Simulation summary

Task: estimate the r2SCAN result for an In atom (bonded to 5 O; to 6 O without the defect; 2.29 Å from the defect) at an O vacancy (charge +2; the missing O was bonded to 3 In; nearest metals In at 1.9 Å, In at 2.3 Å, In at 2.3 Å, Ga at 3.0 Å and Ga at 3.5 Å) in amorphous InGaZnO$_4$ cooled from the melt at 3 K/ps (remark: not checked against measurements; a learned potential made the glass; without the cell's charged background, about 0.2 eV higher per unit of positive charge; with the core hole its sign may differ).
Answer: initial-state ΔBE(In 1s) vs. the In mean in the defect-free film 0.48 eV and initial-state ΔBE(In 1s) vs. the same atom without the defect 0.36 eV